Calculated properties

According to GGA-PBEsol, a neutral Ta antisite on the Sc site in cubic Fe4 Sc1 Ta1 (F-43m) (24-site supercell, all Δμ = 0 relative to the elemental phases) has an energy of formation of 0.09 eV. At the r²SCAN+SOC level, a neutral Zr antisite on the Pd site (site 3 of 4) in tetragonal Mg1 Pd9 Zr2 (P4/mmm) (24 atoms/cell) shows an electronic density of states near the Fermi level (within about 0.4 eV) of 0.422 states/eV per atom.